{"formula": "MnNi5As", "sg": "P4/mmm, #123", "xc": "DFT (r2SCAN)", "remark": "metallic, and in good metals electrons carry most of the heat", "B/G": 2.31, "compressional wave velocity [km/s]": 5.70, "speed of sound (transverse waves) [km/s]": 2.98, "Debye-averaged speed of sound [km/s]": 3.34, "Debye temperature [K]": 434, "minimal lattice thermal conductivity (k_min) [W/(m·K)]": 1.2}
{"formula": "Hf2MnCo3", "sg": "R-3m, #166", "xc": "DFT (r2SCAN)", "local magnetic moment on Hf [μB]": -0.37, "local magnetic moment on Mn [μB]": 2.79, "local magnetic moment on Co [μB]": 1.41}
{"formula": "TlMnPuCl6", "sg": "P-31c, #163", "xc": "r2SCAN+U+rVV10 shifted to the HSE06 gap", "lowest photon energy with direct absorption coefficient α_dir ≥ 1 μm⁻¹ [eV]": 3.94, "computed onset–gap separation (E_onset − E_gap) [eV]": 0.37, "lowest photon energy with direct absorption coefficient α_dir ≥ 10 μm⁻¹ [eV]": 6.31, "optical absorption coefficient for vertical transitions at a wavelength of 589 nm [per μm]": 0.00, "η_max of an ideal 0.5 μm thick solar cell (direct transitions only) [%]": 0.2}
{"formula": "C26H20N6O12", "sg": "P-1", "xc": "hybrid DFT (HSE06)", "computed energy gap [eV]": 3.18}
{"formula": "Ba3PdIn", "sg": "C2/m, #12", "xc": "DFT (r2SCAN)", "net spin moment [Bohr magnetons per atom]": 0.02}
{"formula": "CsKPtS2", "sg": "Imm2", "xc": "r2SCAN+rVV10", "formation energy per atom [eV per atom]": -1.09}
{"formula": "Ca2Ag3Zn", "sg": "Fmmm, #69", "xc": "DFT (r2SCAN)", "average partial charge on calcium by Bader partitioning [e]": 1.40, "average partial charge on silver by Bader partitioning [e]": -0.82, "average partial charge on zinc by Bader partitioning [e]": -0.34}
{"formula": "La3NiAlS7", "sg": "P6_3, #173", "xc": "DFT (r2SCAN)", "B/G": 2.09, "compressional wave velocity [km/s]": 4.66, "speed of sound (transverse waves) [km/s]": 2.52, "Debye-averaged speed of sound [km/s]": 2.81, "Debye temperature [K]": 296, "minimal lattice thermal conductivity (k_min) [W/(m·K)]": 0.67}
{"formula": "Sc3Ru4Sb", "sg": "R-3m, #166", "xc": "DFT (r2SCAN)", "volume per atom [Å³/atom]": 16.2}
{"formula": "K2SeO4", "sg": "Pnma, #62", "xc": "DFT (r2SCAN)", "formation energy per atom [eV per atom]": -1.55, "expt.": "formation enthalpy = -1112.5 kJ/mol (298.15 K, derived from Gibbs energy and entropy)"}
{"formula": "Sc2Al3", "sg": "Fdd2, #43", "xc": "DFT (r2SCAN)", "bulk modulus B [GPa]": 83}
{"formula": "Ga2Al5", "sg": "R-3m, #166", "xc": "DFT (r2SCAN)", "electron occupation of the 4s subshell per gallium atom": 1.2, "centre of gravity of the occupied Ga 4s states with respect to the Fermi energy [eV]": -5.37, "electron occupation of the 4p subshell per gallium atom": 2.0, "centre of gravity of the occupied Ga 4p states with respect to the Fermi energy [eV]": -4.55, "electron occupation of the 3p subshell per aluminum atom": 1.9, "centre of gravity of the occupied Al 3p states with respect to the Fermi energy [eV]": -4.57}
{"formula": "ZrV(PO4)2", "sg": "C2/m, #12", "xc": "r2SCAN+U", "elastic stiffness constant C44 [GPa]": 82.6, "elastic stiffness constant C55 [GPa]": 76.7, "elastic stiffness constant C66 [GPa]": 50.0, "elastic stiffness constant C15 [GPa]": 12.3, "elastic stiffness constant C25 [GPa]": 17.0, "elastic stiffness constant C35 [GPa]": 8.0}
{"formula": "Mn2PtO6", "sg": "P321, #150", "xc": "r2SCAN+U shifted to the HSE06 gap", "computed onset–gap separation (E_onset − E_gap) [eV]": 0.04, "lowest photon energy with direct absorption coefficient α_dir ≥ 10 μm⁻¹ [eV]": 2.03, "optical absorption coefficient for vertical transitions at a wavelength of 589 nm [per μm]": 17, "η_max of an ideal 0.5 μm thick solar cell (direct transitions only) [%]": 27.3}
{"formula": "Fr3(B12H12)At", "sg": "R-3m, #166", "xc": "r2SCAN shifted to the HSE06 gap", "refractive index extrapolated to infinite wavelength": 1.79, "high-frequency dielectric constant": 3.22, "refractive index at 589 nm": 1.83, "optical anisotropy Δn in the long-wavelength limit": 0.008, "birefringence at 589 nm": 0.009, "Abbe value": 34}
{"formula": "ZnIn2Te2S2", "sg": "C2", "xc": "r2SCAN+rVV10", "volume per atom [Å³/atom]": 28.7}